GaF3(01-12) at its fivefold site, reaction GaI2* + F* + HI(g) → GaI3* + HF(g) at a top Ga atom (originally bonded to 5 F), 2.01 nm² cell / HSE06-D3(BJ)//r2SCAN+rVV10 (remark: not checked against measurements; a state may be metastable) / reaction energy of the ligand's uptake 0.38 eV
hexacoordinate site on the (100) face of ScF3, reaction Sc(CH3)* + F* + CH4(g) → Sc(CH3)2* + HF(g) at a top Sc atom (originally bonded to 6 F), 1.62 nm² surface cell / ωB97M-V//r2SCAN+rVV10 (remark: not checked against measurements) / reaction energy of the ligand's uptake 2.88 eV
Ir(111) with an adatom, reaction Ir(HCOO)* + HCOOH(g) → Ir(HCOO)2* + 0.5 H2(g) at the added Ir atom (originally bonded to 3 Ir), 1.59 nm² cell / r2SCAN+rVV10 (remark: not checked against measurements) / reaction energy of the ligand's uptake -1.21 eV
amorphous-phase AlF3, reaction AlBr2* + F* + HBr(g) → AlBr3* + HF(g) at a top Al atom (originally bonded to 5 F), 1.39 nm² surface cell / ωB97M-V//r2SCAN+rVV10 (remark: not checked against measurements; a state may be metastable; one site of one small amorphous model) / reaction energy of the ligand's uptake 1.11 eV